Calculated properties

| formula | symmetry | functional | remark | E_f [eV/atom] |
|---|---|---|---|---|
| ZrTa2TiSi4 | Pmm2 | DFT-r2SCAN | doubtful: it includes the strain energy of another functional's geometry | -0.36 |
| monoclinic Ni2PdIrGe4 | Pm, no. 6 | SevenNet-0 (machine-learned potential) | - | -0.38 |
| tetragonal NbPb2ScO6 | P4/mmm, no. 123 | optB86b-vdW | doubtful: it includes the strain energy of another functional's geometry | -2.45 |
| monoclinic TaW3Ge2Si6 | C2/m, no. 12 | DFT-PBE | - | -0.24 |